When the reaction Ti(N(CH3)2)2Cl2* + H* → Ti(N(CH3)2)Cl2* + HN(CH3)2* on N/Ti-terminated TiN(100) is calculated with rev-vdW-DF2 (remark: the saddle is only one stage's, and another may be higher; DFT didn't follow the whole path), the transition-state Ti–N bond length for the bond being broken is 2.08 Å, the length of the forming N-H bond in the transition state is 1.33 Å, the magnitude of the TS imaginary frequency with the slab atoms held fixed is 1278 1/cm, the net adsorbate charge at the transition state from Bader analysis is -0.65 e and the ZPE difference between transition state and initial state is -0.02 eV.